Simulation summary

PET-OMat-S (machine-learned potential) predicts that TiW₅N₆ (P-31m) has a V/N of 10.1 Å³/atom.